crystal & space group & system & theory & remark & surface energy σ [J/m²] \\
\hline
trigonal ZrSiC$_2$ & P3m1, #156 & (11$\bar{2}$0) surface plane, 8.2 Å film & PBE & doubtful: it includes the strain energy of another functional's geometry & 1.15 \\
orthorhombic CaZrSi$_2$ & Amm2, #38 & (0 1 0) surface plane, 8.2 Å film & PBE & - & 1.50 \\
monoclinic Cu$_3$AlIn$_2$O$_6$ & C2/m, #12 & (0 1 0) surface plane, 4.7 Å film & r2SCAN & doubtful: it includes the strain energy of another functional's geometry & 1.24 \\
tetragonal ordered Sn$_{0.5}$Si$_{0.5}$O$_2$ & I4$_1$/amd, #141 & (1 1 0) surface plane, 4.6 Å film & LDA & doubtful: it includes the strain energy of another functional's geometry & 1.42 \\
cubic HfNiSi & F$\bar{4}$3m, #216 & (1 1 0) surface plane, 6.1 Å film & PW91 & doubtful: it includes the strain energy of another functional's geometry & 2.45 \\
hexagonal RuPt & P$\bar{6}$m2, #187 & (11$\bar{2}$0) surface plane, 9.6 Å film & PET-OMat-S (machine-learned potential) & - & 2.33 \\
tetragonal ordered In$_{0.75}$Ga$_{0.25}$Bi & I$\bar{4}$2m, #121 & (0 0 1) surface plane, 4.9 Å film & r2SCAN+D3(BJ) & doubtful: it includes the strain energy of another functional's geometry & 0.29 \\
wurtzite magnesium selenide & - & (11$\bar{2}$0) surface plane, 8.4 Å film & PBEsol & - & 0.47 \\